First-principles data

PBEsol on HSE06 bands+SOC predicts that n-type carriers in rhombohedral indium(II) selenide (remark: The mobility isn't shown to be converged with the carriers' mesh of wavevectors) has an a-axis conductivity mass at 300 K of 0.15 m0 and a conductivity effective mass m*<sub>σ</sub> along c (T = 300 K) of 0.11 m0.